Computed values

CsK11Ga12H12 (C2/m, no. 12), middle dopant pair
functional: HISS
remark: doubtful: it includes the strain energy of another functional's geometry
binding energy E_b of the defect pair (negative for attraction): -0.019 eV

Rh4ScSn7 (Imma, no. 74), middle dopant pair
functional: SevenNet-0 (machine-learned potential)
binding energy E_b of the defect pair (negative for attraction): 0.164 eV

TlPb5Sn2S4Se4 (P-1, no. 2), well-separated dopants
functional: DFT-PBEsol
binding energy E_b of the defect pair (negative for attraction): 0.046 eV

Hf13Re2Te10 (C2/m, no. 12), middle dopant pair
functional: DFT (LDA)
remark: doubtful: it includes the strain energy of another functional's geometry
binding energy E_b of the defect pair (negative for attraction): 0.400 eV

Ca2In4O7N (Cm, no. 8), near pair
functional: DFT-PBEsol
binding energy E_b of the defect pair (negative for attraction): -1.565 eV

In7HgP4As4 (P1, no. 1), middle dopant pair
functional: r2SCAN+D3(BJ)
remark: doubtful: the cell, or its vacuum, may be too small for this result
binding energy E_b of the defect pair (negative for attraction): 0.096 eV

Bi8Se5Cl (Cm, no. 8), near pair
functional: rSCAN
remark: doubtful: it includes the strain energy of another functional's geometry
binding energy E_b of the defect pair (negative for attraction): -0.045 eV

W4Sn2TeS7Se4 (P1), middle pair
functional: r2SCAN+SOC
remark: doubtful: it includes the strain energy of another functional's geometry
binding energy E_b of the defect pair (negative for attraction): 0.232 eV

Rb5RaK4Cu2Sb4 (Cm, no. 8), middle dopant pair
functional: DFT-PBEsol
remark: doubtful
binding energy E_b of the defect pair (negative for attraction): 0.101 eV

HfMo11Ge4 (C2), middle pair
functional: DFT-PBEsol
remark: doubtful
binding energy E_b of the defect pair (negative for attraction): 0.206 eV

Ga6Al15Si2P19 (Cm, no. 8), near pair
functional: DFT-PBEsol
binding energy E_b of the defect pair (negative for attraction): -0.644 eV

Ti2V13W12 (I4/mmm, no. 139), near pair
functional: HISS
remark: doubtful: it includes the strain energy of another functional's geometry
binding energy E_b of the defect pair (negative for attraction): -0.077 eV

CuPd7Ag10 (P-1, no. 2), near pair
functional: EAM (force field)
binding energy E_b of the defect pair (negative for attraction): 0.000 eV

InGa5AlSb7 (Cm, no. 8), well-separated dopants
functional: r2SCAN+D3(BJ)
binding energy E_b of the defect pair (negative for attraction): -0.018 eV

Ag9Ga2Sn16 (Cm, no. 8), near pair
functional: AM05
remark: doubtful: it includes the strain energy of another functional's geometry
binding energy E_b of the defect pair (negative for attraction): -0.142 eV

TaTi7Ru6Cu2 (C2/m, no. 12), well-separated dopants
functional: hybrid DFT (HSE06)
remark: doubtful: it includes the strain energy of another functional's geometry
binding energy E_b of the defect pair (negative for attraction): 0.169 eV

Zn4AuP7 (P1, no. 1), near pair
functional: DFT-PBEsol
remark: doubtful: the reference from which the result counts may be unsound
binding energy E_b of the defect pair (negative for attraction): -0.778 eV

AgPd11Cu4B2 (Pm, no. 6), well-separated dopants
functional: hybrid DFT (HSE06)
remark: doubtful: it includes the strain energy of another functional's geometry
binding energy E_b of the defect pair (negative for attraction): 0.051 eV

Zr7TaHg8 (C2/m, no. 12), well-separated dopants
functional: hybrid DFT (HSE06)
remark: doubtful: it includes the strain energy of another functional's geometry
binding energy E_b of the defect pair (negative for attraction): -0.035 eV

B24C5As (Cm, no. 8), middle dopant pair
functional: DFT-PBEsol
remark: doubtful: the reference from which the result counts may be unsound
binding energy E_b of the defect pair (negative for attraction): 0.330 eV

Ga3Al10Zn2P6As9 (Cm), far pair
functional: DFT (r2SCAN)
remark: doubtful
binding energy E_b of the defect pair (negative for attraction): 0.004 eV

Hf15B3C2N10 (Cm, no. 8), well-separated dopants
functional: PET-OMat-S (machine-learned potential)
binding energy E_b of the defect pair (negative for attraction): 0.038 eV

Zn8CdSe9 (Cm, no. 8), near pair
functional: r2SCAN+rVV10
binding energy E_b of the defect pair (negative for attraction): 0.081 eV

CdIn7Se8 (P-6m2, no. 187), near pair
functional: HSE06+D3(BJ)
remark: doubtful: it includes the strain energy of another functional's geometry
binding energy E_b of the defect pair (negative for attraction): -0.910 eV

Y25Sb5Se18Cl2 (P1), middle pair
functional: PET-MAD-S 1.6 (machine-learned potential)
binding energy E_b of the defect pair (negative for attraction): -0.120 eV

Sr3Ca5LuAs6 (C2/m, no. 12), near pair
functional: r2SCAN+D3(BJ)-ATM
remark: doubtful
binding energy E_b of the defect pair (negative for attraction): -0.185 eV

In4Al4S7I (Cm, no. 8), well-separated dopants
functional: DFT (r2SCAN)
remark: doubtful: it includes the strain energy of another functional's geometry
binding energy E_b of the defect pair (negative for attraction): 0.385 eV

PdW15 (R-3m, no. 166), near pair
functional: GFN1-xTB (tight binding)
remark: doubtful: it includes the strain energy of another functional's geometry
binding energy E_b of the defect pair (negative for attraction): -0.101 eV

Ag4Hg2Ge2PS7 (C2), middle pair
functional: DFT (r2SCAN)
binding energy E_b of the defect pair (negative for attraction): -0.002 eV

Ag11AuSn4 (Pmmm), middle pair
functional: SevenNet-0 (machine-learned potential)
binding energy E_b of the defect pair (negative for attraction): -0.050 eV

Rb5SrK2Zn4Ge4 (P1, no. 1), near pair
functional: r2SCAN+rVV10
remark: doubtful: the reference from which the result counts may be unsound
binding energy E_b of the defect pair (negative for attraction): -0.275 eV

Bi2Si3O8Br (P1), far pair
functional: r2SCAN+rVV10
remark: doubtful: the cells may be in different spin or electronic states, so their differences needn't come from the stated change
binding energy E_b of the defect pair (negative for attraction): -4.657 eV